Calculated properties

Task: estimate the HISS result for Co (Fm-3m) (-2% uniaxial strain along [001]).
Answer: computed band gap E_g 0.00 eV
In experiments on unstrained Co (A1, Fm-3m), the band gap is 0 eV (metallic, no gap).